* Cr2TeO6 (P42/mnm): PW91 (remark: not the ground state) net spin moment 0.64 μB/atom
* hcp Ag (P63/mmc), -2% biaxial strain in the (0001) plane: SCC-DFTB (tight binding) density of states N(E) averaged over approximately EF ± 0.2 eV 0.342 states/eV per atom, mean magnitude of the group velocity on the Fermi surface 11.59 10⁵ m/s, total energy per atom referenced to zero strain 6.105 meV atom⁻¹, mean biaxial stress (tension positive) -2.277 GPa
* BiSbSe₃, free-standing 2D crystal, uniaxial strain of +1% parallel to the shortest primitive vector: DFT (PBE) total energy per atom referenced to zero strain 0.538 meV atom⁻¹, 2D uniaxial stress σ (positive in tension) 0.605 N/m
* stannite CFTS, uniaxial [110] strain of +4.5%, laterally clamped: DFT (PBE) nearest-neighbor distance averaged over all atoms 2.359 Å, shortest S–neighbor distance in the first coordination shell 2.325 Å, longest S–neighbour distance in the first coordination sphere 2.564 Å
* MoHfO₅ (C2/m), Cm ordering, 86% unlike pairs: HSE06 hybrid DFT calculated band gap 3.27 eV
* lanthanum aluminate (Imma): PBE+D3 relative total energy (R-3c phase taken as zero) 0.03 meV atom⁻¹
* lead metaniobate (R3), +1.5% biaxial (0001) strain at constant perpendicular cell length: GLLB-SC directionally averaged hole effective mass (harmonic mean) 2.850 m₀
* Al2GaPAs2 (Immm), at 2 GPa: DFT (PBEsol) atomic volume 17.3 Å³ per atom
* HfTaC (P3m1): MACE-MPA-0 (machine-learned potential) ΔHf -0.66 eV per atom
* CuCaOTe (Pmmm): DFT (PBEsol) atomic volume 22.2 Å³ per atom
* ordered Hf₀.₂₅Zr₀.₇₅O₂ (P-4m2): DFT (PBEsol) atomic volume 11.0 Å³ per atom
* V₂SiN₂S₂ (P-6m2), ε_biax = -1.6% in the (0001) plane: DFT (PBEsol) total energy per atom referenced to zero strain 9.968 meV atom⁻¹, mean biaxial stress (tension positive) -9.041 GPa